Relaxed structures from a DFT study of interstitial C near the interface of SiO2 on the polar faces of 4H-SiC (model 3)

They can include metastable forms and reference structures, such as a clean host or a free molecule. Learned potentials proposed many of the starting structures, and made any amorphous part.

A periodic cell (C183H16O124Si238, charge -1, net moment 1 μB), relaxed in HSE06:
561
Lattice="10.6704 11.089 0 -11.524 11.089 0 -0.2774 0.1456 26.3739" pbc="T T T"
C 4.119 4.498 0.605
C 3.272 7.491 0.601
C 3.686 15.58 0.62
C 2.847 18.567 0.595
C -0.969 3.017 0.738
C -5.591 9.64 0.691
C 5.504 9.654 0.686
C -3.496 11.875 0.686
C 7.605 11.883 0.673
C -6.497 12.615 0.708
C 4.598 12.618 0.713
C -1.397 14.101 0.741
C -4.388 14.856 0.68
C 6.7 14.853 0.693
C 0.035 0.056 0.751
C 1.954 2.185 0.753
C 1.153 5.224 0.753
C -1.803 5.971 0.798
C -4.789 6.708 0.776
C 6.311 6.715 0.764
C 0.331 8.174 0.801
C -2.587 8.98 0.821
C 8.511 8.978 0.82
C -8.687 10.412 0.835
C 2.405 10.415 0.838
C -0.394 11.144 0.758
C 1.526 13.273 0.76
C 0.724 16.309 0.756
C -2.229 17.057 0.798
C -0.094 19.262 0.798
Si -7.813 13.843 1.242
Si -1.327 1.269 1.282
Si 0.725 3.501 1.347
Si -2.252 4.246 1.33
Si 2.864 5.743 1.273
Si -6.089 7.938 1.316
Si 5.01 7.947 1.307
Si -6.912 10.884 1.289
Si 4.181 10.889 1.292
Si -1.757 12.353 1.288
Si -4.79 13.118 1.317
Si 6.306 13.117 1.321
Si 3.282 13.839 1.253
Si -2.677 15.333 1.33
Si -5.677 16.074 1.305
Si 5.414 16.07 1.318
Si 2.434 16.827 1.278
Si -0.107 6.458 1.378
Si -3.071 7.205 1.358
Si 2.025 8.663 1.385
Si -0.871 9.447 1.417
Si -3.924 10.181 1.379
Si 7.175 10.187 1.367
Si 0.296 14.587 1.35
Si -0.534 17.546 1.376
Si -3.496 18.294 1.356
Si 1.602 19.747 1.377
Si -1.296 20.536 1.413
Si -9.9 11.635 1.626
Si 1.194 11.635 1.631
C 0.747 3.501 3.236
C -2.243 4.24 3.221
C 2.884 5.732 3.18
C -3.081 7.218 3.239
C -6.09 7.941 3.207
C 5.009 7.945 3.199
C -3.932 10.162 3.248
C 7.167 10.166 3.237
C -6.93 10.888 3.201
C 4.165 10.89 3.201
C -1.797 12.365 3.208
C 9.303 12.368 3.202
C -4.798 13.112 3.203
C 6.3 13.112 3.205
C -7.803 13.852 3.167
C 3.293 13.851 3.174
C 0.318 14.588 3.238
C -2.671 15.326 3.22
C -5.666 16.07 3.193
C 5.429 16.07 3.203
C 2.456 16.82 3.185
C -3.508 18.306 3.234
C -0.098 6.461 3.258
C 2.038 8.669 3.266
C -0.922 9.427 3.29
C -0.525 17.55 3.255
C 1.614 19.756 3.262
C -1.346 20.517 3.286
C -9.91 11.634 3.414
C 1.185 11.634 3.418
Si 2.459 4.004 3.834
Si -3.522 5.476 3.844
Si 4.583 6.218 3.832
Si 6.723 8.435 3.846
Si 5.873 11.388 3.849
Si -3.087 13.599 3.843
Si 8.013 13.601 3.841
Si -6.089 14.346 3.822
Si 5.008 14.346 3.825
Si 2.029 15.092 3.835
Si -3.949 16.565 3.839
Si 4.155 17.305 3.839
Si 0.312 1.796 3.911
Si -0.532 4.738 3.868
Si 1.61 6.946 3.877
Si -1.371 7.697 3.888
Si -4.375 8.432 3.857
Si -7.355 9.171 3.867
Si 3.741 9.171 3.864
Si -2.219 10.653 3.881
Si 8.88 10.656 3.873
Si -5.225 11.388 3.853
Si -8.18 12.139 3.889
Si 2.915 12.138 3.892
Si -0.119 12.883 3.914
Si -0.961 15.827 3.865
Si 1.183 18.035 3.875
Si -1.798 18.788 3.881
Si 0.342 20.977 3.948
Si 0.765 9.888 3.952
C 2.465 4.003 5.733
C -3.517 5.477 5.736
C 4.588 6.219 5.724
C -4.374 8.429 5.746
C 6.725 8.432 5.732
C -5.223 11.383 5.743
C 5.874 11.386 5.737
C -3.088 13.601 5.737
C 8.013 13.604 5.734
C -6.082 14.345 5.718
C 5.015 14.347 5.719
C 2.035 15.092 5.733
C -3.945 16.565 5.729
C 4.161 17.308 5.731
C 0.324 1.791 5.787
C -0.521 4.742 5.758
C 1.614 6.953 5.764
C -1.374 7.696 5.775
C -7.356 9.176 5.759
C 3.74 9.177 5.752
C 0.76 9.904 5.819
C -2.228 10.647 5.77
C 8.872 10.652 5.76
C -8.193 12.135 5.771
C 2.901 12.137 5.772
C -0.108 12.878 5.789
C -0.952 15.83 5.753
C 1.186 18.043 5.763
C -1.802 18.787 5.766
C 0.337 20.993 5.818
Si 6.298 13.114 6.347
Si -5.657 16.074 6.346
Si 0.763 3.516 6.393
Si -2.229 4.245 6.361
Si 2.89 5.723 6.381
Si -0.09 6.466 6.398
Si -3.086 7.201 6.373
Si -6.081 7.938 6.374
Si 5.019 7.94 6.362
Si 2.041 8.674 6.41
Si -0.951 9.415 6.421
Si -3.94 10.149 6.377
Si 7.16 10.151 6.363
Si -6.925 10.896 6.389
Si 4.171 10.896 6.381
Si -9.91 11.645 6.409
Si 1.184 11.644 6.41
Si -1.811 12.374 6.389
Si 9.291 12.378 6.385
Si -4.802 13.111 6.354
Si -7.782 13.862 6.372
Si 3.315 13.865 6.369
Si 0.331 14.605 6.387
Si -2.66 15.333 6.356
Si 5.441 16.074 6.351
Si 2.462 16.811 6.376
Si -0.521 17.556 6.387
Si -3.514 18.291 6.361
Si 1.616 19.761 6.412
Si -1.379 20.507 6.41
C -2.217 4.25 8.237
C 5.02 7.941 8.239
C 7.163 10.145 8.242
C -4.805 13.106 8.233
C 6.296 13.113 8.223
C -7.791 13.857 8.247
C 3.308 13.865 8.245
C -2.649 15.337 8.232
C -5.657 16.074 8.224
C 5.44 16.076 8.232
C -3.506 18.293 8.239
C -1.374 1.285 8.255
C 0.77 3.514 8.277
C 2.889 5.728 8.267
C -0.081 6.476 8.284
C -3.078 7.204 8.251
C -6.084 7.935 8.258
C -9.059 8.676 8.297
C 2.036 8.683 8.287
C -0.946 9.419 8.308
C -3.938 10.141 8.261
C -6.933 10.893 8.269
C 4.162 10.897 8.256
C -9.914 11.645 8.301
C 1.18 11.646 8.299
C -1.807 12.369 8.259
C 0.337 14.604 8.27
C 2.459 16.814 8.261
C -0.514 17.565 8.271
C -1.375 20.511 8.295
Si -3.932 3.757 8.832
Si 7.585 11.876 8.847
Si -4.366 14.841 8.829
Si -0.104 0.059 8.929
Si 2.045 2.284 8.935
Si -0.939 3.008 8.883
Si 4.159 4.482 8.884
Si 1.186 5.236 8.931
Si -1.789 5.981 8.887
Si -4.783 6.714 8.865
Si 6.31 6.714 8.854
Si 3.317 7.457 8.906
Si -2.648 8.916 8.926
Si -5.651 9.659 8.889
Si 5.45 9.667 8.868
Si -8.638 10.404 8.923
Si 2.459 10.402 8.924
Si -0.532 11.147 8.937
Si -3.515 11.872 8.866
Si -6.523 12.629 8.884
Si 4.579 12.629 8.865
Si 1.617 13.374 8.918
Si -1.375 14.092 8.873
Si 3.73 15.579 8.884
Si 0.757 16.329 8.908
Si -2.222 17.069 8.873
Si 2.884 18.527 8.918
Si -0.095 19.285 8.94
Si -3.079 20.006 8.908
Si 0.341 8.196 8.959
C -3.924 3.762 10.69
C -4.775 6.718 10.736
C 5.452 9.673 10.74
C -3.523 11.861 10.735
C 7.578 11.868 10.707
C 4.568 12.632 10.742
C -1.373 14.082 10.747
C -4.357 14.841 10.686
C -5.203 17.806 10.724
C -0.114 0.064 10.833
C -0.933 2.997 10.759
C 1.185 5.233 10.829
C -1.768 5.988 10.762
C 3.32 7.471 10.783
C -2.637 8.907 10.833
C -5.656 9.652 10.771
C -8.644 10.404 10.816
C 2.455 10.409 10.816
C -0.54 11.158 10.842
C -6.539 12.628 10.769
C -9.476 13.369 10.847
C 1.621 13.384 10.82
C -7.372 15.565 10.758
C 3.723 15.58 10.772
C 0.752 16.333 10.802
C -2.203 17.073 10.752
C 2.876 18.52 10.82
C -3.07 19.995 10.814
C 0.35 8.212 10.875
C -0.09 19.298 10.854
Si -2.2 4.254 11.312
Si -5.216 4.988 11.294
Si -4.807 13.114 11.283
Si 6.298 13.118 11.262
Si -2.643 15.336 11.298
Si -5.651 16.071 11.281
Si 2.903 5.747 11.428
Si -3.066 7.158 11.431
Si -6.07 7.917 11.383
Si 5.037 7.946 11.356
Si -3.941 10.139 11.386
Si 7.159 10.153 11.361
Si -6.929 10.894 11.4
Si 4.173 10.9 11.382
Si 1.182 11.655 11.44
Si -1.857 12.384 11.427
Si 9.236 12.387 11.406
Si 0.314 14.609 11.403
Si -3.503 18.248 11.418
Si 0.758 3.506 11.464
Si -0.07 6.482 11.489
Si -9.045 8.69 11.48
Si 2.062 8.693 11.534
Si -0.939 9.437 11.522
Si -9.924 11.643 11.455
Si -7.777 13.877 11.51
Si 3.337 13.872 11.463
Si 2.449 16.792 11.463
Si -0.512 17.568 11.452
Si -1.38 20.525 11.498
C -2.169 4.263 13.133
C -5.235 4.993 13.106
C -4.82 13.096 13.092
C 6.288 13.102 13.066
C -2.612 15.349 13.117
C -5.654 16.076 13.089
C 2.987 6.007 13.223
C 5.091 7.967 13.213
C 7.154 10.14 13.227
C -3.073 7.111 13.348
C -6.067 7.877 13.253
C -3.961 10.115 13.257
C -6.91 10.87 13.288
C 4.198 10.906 13.261
C -9.939 11.65 13.345
C 1.173 11.712 13.316
C 9.148 12.378 13.306
C 0.282 14.624 13.28
C -3.494 18.201 13.338
C 0.685 3.439 13.353
C -0.073 6.499 13.38
C -9.011 8.705 13.405
C -1.918 12.402 13.352
C 3.371 13.882 13.441
C 2.443 16.767 13.416
C -0.486 17.581 13.368
C -1.381 20.542 13.449
C 2.072 8.777 13.478
C -0.943 9.473 13.474
C -7.746 13.837 13.52
Si 5.904 11.44 13.745
Si -2.816 2.664 13.829
Si 4.708 6.241 13.769
Si -4.355 8.352 13.828
Si 6.773 8.399 13.804
Si -5.203 11.428 13.771
Si -0.19 12.905 13.834
Si -3.249 13.756 13.846
Si 4.21 17.225 13.848
Si 0.171 1.738 13.86
Si -0.546 4.763 13.914
Si -3.549 5.269 13.86
Si 2.934 12.123 13.91
Si -5.891 14.408 13.895
Si 5.225 14.398 13.868
Si -1.012 15.859 13.872
Si -3.988 16.358 13.854
Si -1.382 7.684 14.003
Si -7.24 9.146 13.953
Si 3.86 9.183 13.952
Si -10.304 9.946 14.041
Si -2.318 10.665 13.988
Si 8.772 10.67 13.969
Si -8.181 12.065 13.961
Si 1.964 15.013 14.021
Si 1.228 18.078 14.019
Si -1.814 18.772 13.99
Si 0.805 10.029 14.077
Si 1.622 7.017 14.174
Si 2.29 3.632 14.349
C 2.386 5.373 14.421
C -3.935 3.732 15.08
C -4.359 14.837 15.087
O 4.969 6.047 15.384
O 6.767 8.323 15.429
O -5.076 11.648 15.388
O 6.034 11.668 15.36
O -0.339 12.999 15.446
O -0.131 1.693 15.464
O -0.86 4.785 15.542
H -1.438 7.659 15.483
O -4.391 8.242 15.453
O 2.996 11.932 15.534
O -1.323 15.941 15.504
O 4.415 17.012 15.462
H -1.828 18.747 15.472
O -6.871 9.114 15.585
O 4.27 9.146 15.579
O -2.643 10.672 15.621
O 8.461 10.694 15.604
O -8.195 11.825 15.585
O -10.111 10.076 15.694
O 0.942 10.347 15.716
O 1.622 14.76 15.656
O 1.361 18.27 15.657
O 1.512 7.555 15.803
O 1.965 3.108 15.883
H -3.925 3.723 16.164
H -4.347 14.838 16.171
Si -3.987 11.087 16.441
Si 7.121 11.126 16.422
Si -5.546 8.726 16.475
Si 5.603 8.767 16.458
Si 0.588 13.778 16.504
Si 0.765 2.328 16.639
Si -9.207 11.09 16.61
Si 1.946 11.295 16.588
Si 4.743 6.11 16.971
Si -0.534 4.8 17.119
Si -1.022 15.998 17.087
Si 4.277 17.12 17.056
Si 1.805 6.815 17.203
Si 1.436 17.85 17.216
O 3.2 6.037 17.314
O -4.801 9.933 17.26
O 6.322 9.98 17.26
O 1.296 12.598 17.33
O -10.135 12.161 17.422
O 7.479 12.314 17.443
O 0.735 5.671 17.49
O -5.877 7.511 17.489
O 5.323 7.545 17.475
O -3.596 12.254 17.467
O -0.423 14.553 17.5
O 0.143 16.994 17.487
O 2.745 16.964 17.488
O -0.165 3.276 17.56
O -6.083 15.955 17.724
O -8.355 10.454 17.816
O 2.66 10.537 17.813
O 5.067 15.93 17.789
O -1.695 5.496 18.024
O -2.208 16.601 18.019
O 1.399 18.934 18.419
O 1.784 7.768 18.518
Si 7.17 12.749 18.943
Si -3.932 12.763 18.937
O -4.529 14.261 18.914
O 6.602 14.26 19.023
Si -5.832 15.197 19.121
Si 5.284 15.179 19.199
Si -8.517 10.521 19.424
Si 2.554 10.518 19.423
Si -1.905 17.369 19.441
O -1.009 18.737 19.444
Si -1.478 6.255 19.453
O -0.622 7.644 19.473
O 4.027 14.25 19.623
O -7.073 14.265 19.588
O -4.989 11.777 19.681
O 6.095 11.764 19.666
Si 0.494 19.298 19.724
Si 0.877 8.205 19.775
O 8.562 12.656 19.765
O -2.552 12.75 19.786
O -7.265 9.629 19.949
O 3.816 9.607 19.902
O -9.934 9.818 19.852
O 1.141 9.816 19.864
O -2.953 6.65 19.956
O -8.468 12.034 20.026
O -3.352 17.788 20.008
O 2.624 12.012 20.071
O -5.144 5.215 20.333
O -5.54 16.301 20.261
O -1.124 16.263 20.35
O -0.718 5.177 20.41
O 5.853 7.846 20.537
O -5.218 7.873 20.511
Si -7.687 13.277 20.724
Si -4.336 6.545 20.764
Si 3.409 13.256 20.755
Si -4.763 17.62 20.764
Si -6.31 8.939 21.049
Si 4.752 8.926 21.03
O 1.294 7.643 21.248
O 0.956 18.7 21.171
Si -5.251 11.7 21.287
Si 5.844 11.679 21.274
Si 8.629 12.722 21.37
Si -2.493 12.81 21.392
O -6.517 12.631 21.64
O -5.5 10.169 21.748
O 5.567 10.152 21.726
O 4.599 12.626 21.657
O -8.598 14.16 21.722
O -1.636 3.112 21.815
Si -0.747 4.449 21.846
O 2.495 14.13 21.756
O -2.115 14.298 21.847
Si -1.167 15.599 21.817
O 3.776 8.152 22.048
O 9.68 11.672 21.99
O -1.426 11.774 22.013
O 7.172 12.299 21.962
O -3.942 12.356 21.978
O 2.775 5.719 22.108
O -7.265 8.125 22.058
O 2.386 16.779 22.098
O -3.969 6.381 22.335
Si 2.441 7.292 22.328
O -4.429 17.388 22.338
Si 2.063 18.356 22.301
O 0.273 15.241 22.425
O 0.703 4.132 22.452
Si 2.304 4.259 22.616
Si 1.873 15.338 22.621
O -1.864 16.68 22.775
O -1.491 5.438 22.859
O 8.8 9.569 23.278
O -2.361 9.672 23.281
Si -2.864 5.998 23.435
Si 9.506 11.016 23.447
Si -3.283 17.04 23.412
Si -1.609 11.095 23.459
O 2.01 7.61 23.894
O 1.615 18.667 23.865
O -11.222 11.048 24.121
O -0.138 11.065 24.125
O 2.734 4.183 24.193
O -2.388 7.298 24.248
O 2.265 15.272 24.208
O -2.954 18.316 24.324
Si -3.018 8.744 24.429
Si -3.469 19.81 24.436
O -3.451 5.016 24.544
O 6.448 8.689 24.517
O 8.574 11.852 24.453
O -2.509 11.953 24.481
O -3.708 15.911 24.459
O -4.62 8.592 24.555
O 4.814 15.127 24.645
O -6.226 15.273 24.612
O -7.112 9.077 24.701
O 3.955 9.126 24.705
O -5.12 11.064 24.682
O 5.911 11.164 24.697
O -4.469 13.481 24.691
O 6.813 13.566 24.67
O 4.068 6.419 24.772
O 3.663 17.459 24.774
Si 3.92 4.835 25.11
Si -7.91 7.702 25.061
Si 3.167 7.746 25.072
Si 3.476 15.879 25.123
Si -5.695 9.644 25.216
Si 5.371 9.714 25.205
Si -3.946 12.07 25.212
Si 7.162 12.097 25.195
Si -4.764 14.955 25.2
Si 6.312 14.972 25.22
Si -10.702 11.49 25.575
Si 0.389 11.493 25.58
O 1.362 1.971 25.727
O 0.936 13.06 25.734
O -2.54 9.414 25.811
O 8.564 9.383 25.809
O -9.353 10.56 25.802
O 1.734 10.558 25.805
H -1.212 3.188 26.014
H 0.819 5.362 26.03
H 6.052 6.865 26.043
H -6.765 12.743 25.984
H 4.325 12.748 25.99
H -1.639 14.269 26.018
H 0.395 16.446 26.032
H -2.049 6.137 26.083
H -5.046 6.851 26.056
H 0.053 8.332 26.079
H -2.477 17.219 26.083
H -0.372 19.419 26.075
